Simulation summary

Calculations on an O atom (neighbours Ga at 1.84 Å (which has 4 O), Zn at 1.88 Å (4 O), Zn at 1.91 Å (4 O)) in amorphous Ga-Zn oxide (Ga:Zn = 1:5) (defect-free, quenched sample 4, 1 eV broadening, energy scale calibrated to ZnO's measured peak) with r²SCAN with a full core hole (remark: such values missed their lab check; a learned potential made the glass) yield an onset of the O K-edge absorption (where the cross-section reaches 0.25 Mb) of 532.21 eV, a centroid of the O K-edge absorption (over 528 to 548 eV) of 538.70 eV, a peak energy of the O K-edge absorption (1st of 2 peaks) of 534.1 eV and a peak energy of the O K-edge absorption (2nd of 2 peaks) of 536.7 eV.

Calculations on an O atom (neighbours In at 2.06 Å (which has 5 O), In at 2.07 Å (6 O), In at 2.14 Å (6 O)) in amorphous 3:2:1 indium-gallium-zinc oxide (quenched structure 5, no defects, broadening of 1 eV, energy axis shifted so the ZnO peak matches experiment) with r²SCAN with a full core hole (remark: such values missed their lab check; a learned potential made the glass) yield an onset of the O K-edge absorption (where the cross-section reaches 0.25 Mb) of 531.39 eV, a centroid of the O K-edge absorption (over 528 to 548 eV) of 538.43 eV, a peak energy of the O K-edge absorption (1st of 2 peaks) of 532.9 eV and a peak energy of the O K-edge absorption (2nd of 2 peaks) of 537.8 eV.

Calculations on an O atom (neighbours Ga at 1.85 Å (which has 4 O), Ga at 1.86 Å (4 O), In at 2.16 Å (5 O)) in amorphous In-Ga-O with In:Ga = 1:5 (quenched structure 2, no defects, broadening of 1 eV, energy axis shifted so the ZnO peak matches experiment) with LAK with a full core hole on r²SCAN geometries (remark: such values missed their lab check; a learned potential made the glass) yield an onset of the O K-edge absorption (where the cross-section reaches 0.25 Mb) of 532.58 eV, a centroid of the O K-edge absorption (over 528 to 548 eV) of 538.62 eV, a peak energy of the O K-edge absorption (1st of 4 peaks) of 534.3 eV, a peak energy of the O K-edge absorption (2nd of 4 peaks) of 537.9 eV, a peak energy of the O K-edge absorption (3rd of 4 peaks) of 540.9 eV and a peak energy of the O K-edge absorption (4th of 4 peaks) of 546.6 eV.

Calculations on an O atom (neighbours Ga at 1.81 Å (which has 4 O), Ga at 1.89 Å (6 O), Zn at 2.05 Å (5 O)) in amorphous 1:4:1 indium-gallium-zinc oxide (quenched structure 8, no defects, broadening of 1 eV, energy axis shifted so the ZnO peak matches experiment) with r²SCAN with a full core hole (remark: such values missed their lab check; a learned potential made the glass) yield an onset of the O K-edge absorption (where the cross-section reaches 0.25 Mb) of 532.54 eV, a centroid of the O K-edge absorption (over 528 to 548 eV) of 539.06 eV, a peak energy of the O K-edge absorption (1st of 3 peaks) of 534.9 eV, a peak energy of the O K-edge absorption (2nd of 3 peaks) of 540.9 eV and a peak energy of the O K-edge absorption (3rd of 3 peaks) of 544.1 eV.

Calculations on an O atom (neighbours In at 2.12 Å (which has 5 O), In at 2.15 Å (5 O), In at 2.18 Å (6 O), In at 2.36 Å (6 O)) in amorphous 3:1:1 indium-gallium-zinc oxide (quenched structure 5, no defects, broadening of 1 eV, energy axis shifted so the ZnO peak matches experiment) with LAK with a full core hole on r²SCAN geometries (remark: such values missed their lab check; a learned potential made the glass) yield an onset of the O K-edge absorption (where the cross-section reaches 0.25 Mb) of 531.45 eV, a centroid of the O K-edge absorption (over 528 to 548 eV) of 538.30 eV, a peak energy of the O K-edge absorption (1st of 3 peaks) of 532.9 eV, a peak energy of the O K-edge absorption (2nd of 3 peaks) of 539.7 eV and a peak energy of the O K-edge absorption (3rd of 3 peaks) of 546.5 eV.

Calculations on an O atom (neighbours In at 2.10 Å (which has 5 O), In at 2.26 Å (6 O), In at 2.27 Å (6 O), In at 2.35 Å (6 O)) in glassy In2O3 (quenched structure 7, no defects, broadening of 1 eV, energy axis shifted so the ZnO peak matches experiment) with r²SCAN with a full core hole (remark: such values missed their lab check; a learned potential made the glass) yield an onset of the O K-edge absorption (where the cross-section reaches 0.25 Mb) of 531.36 eV, a centroid of the O K-edge absorption (over 528 to 548 eV) of 538.05 eV, a peak energy of the O K-edge absorption (1st of 3 peaks) of 533.1 eV, a peak energy of the O K-edge absorption (2nd of 3 peaks) of 535.7 eV and a peak energy of the O K-edge absorption (3rd of 3 peaks) of 538.5 eV.

Calculations on an O atom (neighbours Zn at 2.03 Å (which has 4 O), In at 2.18 Å (4 O), In at 2.42 Å (5 O), In at 2.42 Å (6 O); 2.07 Å from the defect) at an O vacancy (charge +2; the missing O was bonded to 1 In and 2 Zn; nearest metals Zn at 2.0 Å, Zn at 2.1 Å, In at 2.2 Å, Zn at 3.4 Å and Zn at 3.6 Å) in amorphous In-Zn-O with In:Zn = 1:1 (broadened by 1 eV, energy scale aligned to the experimental peak of ZnO) with r²SCAN with half a core hole (remark: such values missed their lab check; a learned potential made the glass) yield an onset of the O K-edge absorption (where the cross-section reaches 0.25 Mb) of 530.00 eV, a centroid of the O K-edge absorption (over 528 to 548 eV) of 537.62 eV, a peak energy of the O K-edge absorption (1st of 3 peaks) of 532.4 eV, a peak energy of the O K-edge absorption (2nd of 3 peaks) of 534.0 eV and a peak energy of the O K-edge absorption (3rd of 3 peaks) of 538.4 eV.

With r²SCAN with a full core hole, we obtain for an O atom (neighbours In at 2.14 Å (which has 5 O), In at 2.16 Å (5 O), In at 2.30 Å (6 O), In at 2.33 Å (6 O)) in amorphous In-Zn-O with In:Zn = 2:1 (quenched structure 7, no defects, broadening of 1 eV, energy axis shifted so the ZnO peak matches experiment) (remark: such values missed their lab check; a learned potential made the glass) an onset of the O K-edge absorption (where the cross-section reaches 0.25 Mb) of 531.50 eV, a centroid of the O K-edge absorption (over 528 to 548 eV) of 538.01 eV, a peak energy of the O K-edge absorption (1st of 3 peaks) of 533.1 eV, a peak energy of the O K-edge absorption (2nd of 3 peaks) of 537.2 eV and a peak energy of the O K-edge absorption (3rd of 3 peaks) of 538.9 eV.